At the vdW-DF-cx level, Sc3Se4 in R3m shows a net spin moment of 0.00 μB per atom.
At the r²SCAN+rVV10 level, GaGeBi in I4mm shows a net spin moment of 0.00 μB per atom.
According to DFT-r2SCAN, CaRh5As2 in Immm has a net spin moment of 0.00 μB per atom.
At the DFT-HSE06 level, InAuMg2S4 in Cm shows a net spin moment of 0.00 μB per atom.
At the r²SCAN+D4 level, silicon diselenide in P21/c shows a net spin moment of 0.00 μB per atom.
At the DFT-HSE06 level, calcium metagermanate garnet shows a net spin moment of 0.00 μB per atom.
According to DFT-r2SCAN, Zr4Ga2S in C2/m has a net spin moment of 0.00 μB per atom.
At the DFT-r2SCAN level, orthorhombic barium vanadium sulfide in Cmc21 (remark: the magnetic order is undecided) shows a net spin moment of 0.00 μB per atom.
At the r²SCAN+U level, Ca2BiVO6 in Cmc21 shows a net spin moment of 0.00 μB per atom.
At the DFT-r2SCAN level, AlHg2AgS4 in I-42m shows a net spin moment of 0.00 μB per atom.
At the DFT-HSE06 level, delafossite CuYO2 in R-3m shows a net spin moment of 0.00 μB per atom.
At the r²SCAN+rVV10 level, MgBi4S7 in Cm shows a net spin moment of 0.00 μB per atom.
According to DFT-r2SCAN, LiSr3Ti5Ta3O21 in Cmc21 has a net spin moment of 0.00 μB per atom.
At the vdW-DF-cx level, D023-Ga3Zr shows a net spin moment of 0.00 μB per atom.
According to r²SCAN+rVV10, Bi2Te in P-3m1 has a net spin moment of 0.00 μB per atom.
At the r²SCAN+rVV10 level, InCu3Te4 in P-4m2 shows a net spin moment of 0.00 μB per atom.
According to DFT-r2SCAN, Cd6SnO8 in Fm-3m has a net spin moment of 0.00 μB per atom.
At the DFT-r2SCAN level, aluminum diboride in P6/mmm shows a net spin moment of 0.00 μB per atom.
According to DFT-HSE06, MgCa2BaSi2O8 in P-3 has a net spin moment of 0.00 μB per atom.
At the r²SCAN+rVV10 level, GaCuCl4 in P-42c shows a net spin moment of 0.00 μB per atom.
According to DFT-r2SCAN, SnRuMg2 in Fm-3m has a net spin moment of 0.00 μB per atom.
According to DFT-r2SCAN, GaYBa2Te5 in Cmc21 has a net spin moment of 0.00 μB per atom.
According to DFT-r2SCAN, Ba122 in I4/mmm has a net spin moment of 0.00 μB per atom.
At the DFT-PBEsol level, YLa2Sb2 in P4/mbm shows a net spin moment of 0.00 μB per atom.